## magnesium nickel iron oxide MgNiFe4O8 (R3m), (0001) in-plane biaxial strain of -0.8%
PBEsol results
remark: not the ground state; doubtful: the cells may be in different spin or electronic states, so their differences needn't come from the stated change
density of states within about 0.4 eV of the Fermi level: 0.779 states/eV per atom
spin polarisation near the Fermi level: -61.33 %
largest spin moment on one atom: 3.456 μB
energy relative to the unstrained cell: 27.40 meV/atom
mean in-plane stress, positive in tension: -2.516 GPa

## K-Eu-Pd-Ag compound KEuPd$_{5}$Ag$_{5}$ (Cmm2)
PBEsol results
remark: doubtful
density of states within about 0.4 eV of the Fermi level: 0.718 states/eV per atom
spin polarisation near the Fermi level: 56.03 %

## Mg3Si2GeSb6 (P31m)
r2SCAN results
density of states within about 0.4 eV of the Fermi level: 0.361 states/eV per atom

## iron nickel telluride (Fe$_{5}$NiTe$_{6}$) (P$\bar{3}$m1)
r2SCAN results
density of states within about 0.4 eV of the Fermi level: 0.904 states/eV per atom
spin polarisation near the Fermi level: -45.50 %
largest spin moment on one atom: 2.800 μB

## tantalum niobium molybdenum phosphide (TaNbMoP$_{3}$) (Amm2)
r2SCAN+rVV10 results
density of states within about 0.4 eV of the Fermi level: 0.344 states/eV per atom

## zirconium molybdenum silicide (ZrMoSi$_{4}$) (P2), uniaxially strained by -1.6% along [001]
PBEsol results
density of states within about 0.4 eV of the Fermi level: 0.318 states/eV per atom

## Ta$_{4}$Ru$_{2}$C$_{3}$N$_{3}$ (P$\bar{6}$2m), (10$\bar{1}$0) biaxial strain, ε = +3%
PBE results
remark: doubtful
density of states within about 0.4 eV of the Fermi level: 0.557 states/eV per atom

## osmium carbide (OsC$_{2}$) (Pmmn), constrained to the OsB$_{2}$ lattice
SCAN results
density of states within about 0.4 eV of the Fermi level: 0.236 states/eV per atom

## Ag-Au-Sn compound Ag$_{2}$Au$_{7}$Sn$_{3}$ (P3m1)
PBE+D3(BJ) results
density of states within about 0.4 eV of the Fermi level: 0.246 states/eV per atom

## zirconium titanium molybdenum silicide (ZrTi$_{2}$MoSi$_{8}$) (C222), uniaxially strained by -1.2% along [001]
PW91 results
density of states within about 0.4 eV of the Fermi level: 0.350 states/eV per atom

## Sm-type lithium
PBE+D3(BJ) results
density of states within about 0.4 eV of the Fermi level: 0.473 states/eV per atom

## TiSSe (P$\bar{6}$m2), P$\bar{6}$m2-type order, 50% pairs of dissimilar atoms
GFN1-xTB (tight binding) results
remark: doubtful: it relaxed to a cell whose proportions differ from the given one's by over 8%
density of states within about 0.4 eV of the Fermi level: 0.853 states/eV per atom
energy relative to the P-6m2 order with 0% unlike pairs: -4.253 meV/atom

## Nb$_{4}$C$_{3}$Hf (P6$_{3}$/mmc)
PBEsol results
density of states within about 0.4 eV of the Fermi level: 0.568 states/eV per atom

## Au-In-Sn compound Au$_{3}$InSn$_{4}$ (P$\bar{3}$m1)
PBEsol results
density of states within about 0.4 eV of the Fermi level: 0.409 states/eV per atom

## NbSi$_{5}$C$_{6}$ (P3m1)
PBE results
density of states within about 0.4 eV of the Fermi level: 0.201 states/eV per atom

## L10 MnPd (P4/mmm), strained +4.5% in shear between [100] and [001]
WC results
density of states within about 0.4 eV of the Fermi level: 0.481 states/eV per atom
largest spin moment on one atom: 3.810 μB
measured: unstrained MnPd (CuAuI type, P4/mmm): ordered moment 4.4 μB (for Mn, 298 K, neutron diffraction)